First-principles data

- CdBe4Te5 (space group I-4m2): DFT-r2SCAN largest principal value of the r2SCAN BTE lattice thermal conductivity tensor at 300 K 13.88 W/(m·K)
- cubic Ga4SbAs3 (space group P-43m, cubic): r²SCAN+rVV10 largest principal value of the r2SCAN BTE lattice thermal conductivity tensor at 300 K 28.70 W/(m·K)
- Co4MnS8 (space group F-43m), temperature: 300: DFT-r2SCAN (remark: without scattering by electrons or spins; metallic, and in good metals electrons carry most of the heat; the lattice part leaves out scattering by electrons, so may be too high) largest principal value of the r2SCAN BTE lattice thermal conductivity tensor at 300 K 13.56 W/(m·K), lattice contribution to the thermal conductivity at 300 K (directional average, single isotope per element, r2SCAN + BTE) 13.61 W/(m·K), BTE-calculated LTC along the a axis at 300 K using r2SCAN 13.56 W/(m·K), b-axis κ_l at T = 300 K obtained by solving the BTE with the r²SCAN functional 13.56 W/(m·K), lattice thermal conductivity κ_L in the c direction at 300 K from the phonon BTE with the r2SCAN functional 13.56 W/(m·K)
- tetragonal MgGa2GeN4 (space group I-42m, tetragonal): DFT-r2SCAN largest principal value of the r2SCAN BTE lattice thermal conductivity tensor at 300 K 89.51 W/(m·K)
- orthorhombic RbVO3 (rubidium metavanadate) (space group Pbcm, orthorhombic): r²SCAN+rVV10 largest principal value of the r2SCAN BTE lattice thermal conductivity tensor at 300 K 2.04 W/(m·K)
- rhombohedral La2SnSe (space group R-3m, rhombohedral), temperature: 300: DFT-r2SCAN (remark: without scattering by electrons; metallic, and in good metals electrons carry most of the heat; the lattice part leaves out scattering by electrons, so may be too high) largest principal value of the r2SCAN BTE lattice thermal conductivity tensor at 300 K 7.57 W/(m·K), lattice contribution to the thermal conductivity at 300 K (directional average, single isotope per element, r2SCAN + BTE) 7.60 W/(m·K), BTE-calculated LTC along the a axis at 300 K using r2SCAN 7.57 W/(m·K), b-axis κ_l at T = 300 K obtained by solving the BTE with the r²SCAN functional 7.57 W/(m·K), lattice thermal conductivity κ_L in the c direction at 300 K from the phonon BTE with the r2SCAN functional 7.27 W/(m·K)
- orthorhombic Mg2InSbN4 (space group Pmn21, orthorhombic): DFT-r2SCAN largest principal value of the r2SCAN BTE lattice thermal conductivity tensor at 300 K 61.15 W/(m·K)
- monoclinic ZrSnO4 (space group P2/c, monoclinic), temperature: 300, grain: 20: DFT-r2SCAN largest principal value of the r2SCAN BTE lattice thermal conductivity tensor at 300 K 13.79 W/(m·K), lattice contribution to the thermal conductivity at 300 K (directional average, single isotope per element, r2SCAN + BTE) 12.66 W/(m·K), fractional four-phonon contribution to the inverse lifetime of heat-carrying phonons at 300 K from Boltzmann transport theory at the r2SCAN level 2.7 %, r2SCAN BTE mean free path Λ_50 at 50% thermal conductivity accumulation at 300 K 48.2 nm, BTE-calculated LTC along the a axis at 300 K using r2SCAN 13.68 W/(m·K), b-axis κ_l at T = 300 K obtained by solving the BTE with the r²SCAN functional 10.16 W/(m·K)
- orthorhombic BaZnCl4 (space group Pnna, orthorhombic): r²SCAN+rVV10 largest principal value of the r2SCAN BTE lattice thermal conductivity tensor at 300 K 0.74 W/(m·K)
- rhombohedral K4BeP2 (space group R-3m, rhombohedral): r²SCAN+rVV10 largest principal value of the r2SCAN BTE lattice thermal conductivity tensor at 300 K 1.74 W/(m·K)
- Mg3Se2S (space group Cc): DFT-r2SCAN largest principal value of the r2SCAN BTE lattice thermal conductivity tensor at 300 K 14.11 W/(m·K)
- orthorhombic Lu2Se2S (space group Immm, orthorhombic): r²SCAN+rVV10 largest principal value of the r2SCAN BTE lattice thermal conductivity tensor at 300 K 10.99 W/(m·K)
- monoclinic La2AgP2O (space group C2/m, monoclinic): DFT-r2SCAN largest principal value of the r2SCAN BTE lattice thermal conductivity tensor at 300 K 4.54 W/(m·K)
- GaAlSb2 (space group R3m): DFT-r2SCAN largest principal value of the r2SCAN BTE lattice thermal conductivity tensor at 300 K 42.00 W/(m·K)
- kyanite (Al2SiO5): r²SCAN+rVV10 largest principal value of the r2SCAN BTE lattice thermal conductivity tensor at 300 K 29.12 W/(m·K)
- monoclinic AgIn2AsTe2 (space group Cc, monoclinic), temperature: 300: r²SCAN+rVV10 largest principal value of the r2SCAN BTE lattice thermal conductivity tensor at 300 K 2.14 W/(m·K), lattice contribution to the thermal conductivity at 300 K (directional average, single isotope per element, r2SCAN + BTE) 1.91 W/(m·K), fractional four-phonon contribution to the inverse lifetime of heat-carrying phonons at 300 K from Boltzmann transport theory at the r2SCAN level 23.8 %, r2SCAN BTE mean free path Λ_50 at 50% thermal conductivity accumulation at 300 K 102.0 nm, BTE-calculated LTC along the a axis at 300 K using r2SCAN 1.78 W/(m·K), b-axis κ_l at T = 300 K obtained by solving the BTE with the r²SCAN functional 1.82 W/(m·K)
- CaSnGeO5 (space group P-1), temperature: 300: DFT-r2SCAN largest principal value of the r2SCAN BTE lattice thermal conductivity tensor at 300 K 3.68 W/(m·K), lattice contribution to the thermal conductivity at 300 K (directional average, single isotope per element, r2SCAN + BTE) 3.17 W/(m·K), fractional four-phonon contribution to the inverse lifetime of heat-carrying phonons at 300 K from Boltzmann transport theory at the r2SCAN level 16.1 %, r2SCAN BTE mean free path Λ_50 at 50% thermal conductivity accumulation at 300 K 17.2 nm, BTE-calculated LTC along the a axis at 300 K using r2SCAN 2.88 W/(m·K), b-axis κ_l at T = 300 K obtained by solving the BTE with the r²SCAN functional 3.35 W/(m·K)
- triclinic CdIn3AsTe4 (space group P1, triclinic): DFT-r2SCAN largest principal value of the r2SCAN BTE lattice thermal conductivity tensor at 300 K 3.37 W/(m·K), κ_L(isotopically pure)/κ_L(natural) − 1 (r2SCAN, 300 K) 0.78 %
- monoclinic Cu2Al2Te3S (space group C2, monoclinic): DFT-r2SCAN largest principal value of the r2SCAN BTE lattice thermal conductivity tensor at 300 K 7.61 W/(m·K)
- scheelite-type BaWO4 (space group I41/a): DFT-r2SCAN largest principal value of the r2SCAN BTE lattice thermal conductivity tensor at 300 K 2.64 W/(m·K)
- triclinic CaAsP2 (space group P-1, triclinic): DFT-r2SCAN largest principal value of the r2SCAN BTE lattice thermal conductivity tensor at 300 K 5.08 W/(m·K), κ_L(isotopically pure)/κ_L(natural) − 1 (r2SCAN, 300 K) 0.36 %
- triclinic In2O(PO4) (space group P-1, triclinic): DFT-r2SCAN largest principal value of the r2SCAN BTE lattice thermal conductivity tensor at 300 K 4.92 W/(m·K)
- orthorhombic NbBr2Cl2 (space group Immm, orthorhombic): r²SCAN+rVV10 largest principal value of the r2SCAN BTE lattice thermal conductivity tensor at 300 K 4.58 W/(m·K)
- rhombohedral CaGe(BO3)2 (space group R-3, rhombohedral): DFT-r2SCAN largest principal value of the r2SCAN BTE lattice thermal conductivity tensor at 300 K 15.45 W/(m·K)